Calculated properties

* In7As2Sb5 (#1), Sb_i (q = 0), 42-atom supercell: HSE12s (remark: doubtful: the step to a band edge, which was taken from another method's bands, may not hold here) computed energy gap between occupied and unoccupied states 0.120 eV
* Ca3Al2Si2 (C2/m), In substituting for Al, 1 in 10: PBEsol energy of substitution 0.09 eV
* BSF (#11), S_i (q = 0), 24-atom supercell, referenced to the pure elements: rVV10 E_form 1.63 eV
* ScSeS (P-1), (100) surface, 14.9 Å film: HSE06 valence band maximum below the vacuum level 5.07 eV
* CaY8(1 1 0) surface (#139), film thickness 15.0 Å: PET-MAD-S 1.6 (machine-learned potential) γ_surf 1.12 J m-2
* FePt2Ni (#12): LDA total magnetic moment per atom 1.17 Bohr magnetons per atom
* TlF3(0 1 0) surface (#62), film thickness 10.6 Å: HSE06 valence band maximum below the vacuum level 11.08 eV
* Ba2MgF6 (P-3m1), O substituting for F, 1 in 18: r2SCAN computed largest spacing between adjacent energy levels near the Fermi level 4.808 eV, computed energy gap between occupied and unoccupied states 2.108 eV
* Nb13Rh3 (#38), Au_Rh (next to 12 Nb and 2 Rh), on 1 of 6 sublattice sites: HSE06 electronic density of states near the Fermi level (within about 0.4 eV) 0.657 states/eV per atom
* Hg2Zn3Se3Te2 (R3m), (11-20) surface, 6.3 Å film: HSE12 computed minimum vertical band gap 2.295 eV
* Cs2NbSBr5 (#107), v_Br (q = 0) (site 1 of 2), 36-atom supercell: r2SCAN average nearest-neighbor outward relaxation at the defect site 0.169 Å, largest displacement of a host atom 0.227 Å
* HfTa4Nb5(1 0 1) surface (#123), film thickness 9.7 Å: HSE06 electronic density of states near the Fermi level (within about 0.2 eV) 0.834 states/eV per atom
* NaAgGaAlO4 (I-4): LDA computed band-gap energy 1.06 eV
* Co5Al4Ge (#123): N12 electronic density of states near the Fermi level (within about 0.4 eV) 0.534 states/eV per atom, degree of spin polarisation around E_F 10.42 %, largest local magnetic moment (spin contribution) 0.534 μB
* L12 TiPt3 (Pm-3m), Mo substituting for Ti, 1 in 8: PBEsol energy of substitution 3.27 eV
* Mn2Fe2NiPd2 (#107): HSE06 total magnetic moment per atom 2.07 Bohr magnetons per atom